hybrid DFT (HSE06) gives Ti4Ta4CrMo (P-1, no. 2) (under biaxial strain of -1.2% in the (001) plane) a density of states within about 0.2 eV of the Fermi energy of 0.842 states/eV per atom, an energy relative to the unstrained structure of 4.208 meV atom⁻¹ and a direction-averaged in-plane stress σip (positive for tension) of -3.502 GPa.